Simulation summary

According to PBEsol, WGeSi (Cm) has a formation energy of -0.22 eV/atom.

According to PBEsol, SiGe (Cm) has a formation energy of 0.02 eV/atom.

At the revPBE level, Co2NiSi6 (I4/mmm) shows a formation energy of -0.41 eV/atom.

According to PBEsol, ScBiO4 (I-4) has a formation energy of -1.65 eV/atom.

At the WC level, RuNiSi (F-43m) (remark: doubtful: it includes the strain energy of another functional's geometry) shows a formation energy of 0.04 eV/atom.

According to LDA, Ni2Sn (P6_3/mmc) has a formation energy of -0.22 eV/atom.

According to vdW-DF-cx, Cu3ZnO4 (Pmm2) has a formation energy of -0.75 eV/atom.

According to MACE-MPA-0 (machine-learned potential), Sc2SiO5 (Cmc2_1) has a formation energy of -3.27 eV/atom.

At the PBEsol level, PtNi2 (Immm) shows a formation energy of -0.06 eV/atom.

According to PET-OMAD-S+D3(BJ) (machine-learned potential), PbSnP2 (P3m1) has a formation energy of 0.17 eV/atom.

At the PET-OMat-S (machine-learned potential) level, Ba2BiTaS6 (R-3) shows a formation energy of -1.24 eV/atom.

At the PBEsol level, Ag2Li2Ta3NbO12 (R3) shows a formation energy of -2.37 eV/atom.

At the PET-OMat-S (machine-learned potential) level, SnPbSe2 (P4/mmm) shows a formation energy of -0.50 eV/atom.

According to PET-OMat-S (machine-learned potential), Ru2CoAl3 (Pmmm) has a formation energy of -0.62 eV/atom.

At the r2SCAN+rVV10 level, AgCoPdSn (Pm) (remark: doubtful: it includes the strain energy of another functional's geometry) shows a formation energy of -0.03 eV/atom.

According to PBEsol, InCuO (Cmme) (remark: doubtful: it includes the strain energy of another functional's geometry) has a formation energy of -0.42 eV/atom.

At the rev-vdW-DF2 level, CrVCl6 (R3) shows a formation energy of -1.33 eV/atom.

At the revPBE level, MgZnHf2O6 (Pmc21) (remark: doubtful: it includes the strain energy of another functional's geometry) shows a formation energy of -2.65 eV/atom.

At the BLYP level, ScGaAl2N4 (Pm) shows a formation energy of -1.45 eV/atom.

At the rev-vdW-DF2 level, HfSn3S7Se (P3m1) (remark: doubtful: it includes the strain energy of another functional's geometry) shows a formation energy of -0.73 eV/atom.

At the PET-OMat-S (machine-learned potential) level, GdPt2AgZn2 (Imm2) shows a formation energy of -0.69 eV/atom.

According to PET-OMat-S (machine-learned potential), PbZnS2 (P3m1) has a formation energy of -0.53 eV/atom.

At the r2SCAN+rVV10 level, WMoS4 (R3m) (remark: doubtful: it includes the strain energy of another functional's geometry) shows a formation energy of -1.01 eV/atom.

At the PBEsol level, Ba2SnGeF12 (C2/m) shows a formation energy of -3.10 eV/atom.